Computed values

Q: What does RPBE on r2SCAN geometries give for one impact of a neutral 5 eV H atom on clean Cu(111) surface (normal incidence, aimed 0.1 Å from the topmost Cu atom, impact parameters 0.10 Å to top-layer Cu and 1.36 Å to Cu lying 2.1 Å below the top, slab temperature 0 K, at maximum force on the projectile) (remark: not checked against measurements; one trajectory, not a mean; leaves out the loss to the electrons, which may be larger)?
A: The potential energy relative to the slab at rest and the projectile at infinity is 5.12 eV.

Task: estimate the rev-vdW-DF2 result for tBuCOOH adsorbed on bare β-Mo2N(001) (molecular adsorption, coverage 0.69 nm⁻²) (remark: the surface is metastable, as it has a lower form).
Answer: d$_{min}$(O_ads-Mo_surf) 2.03 Å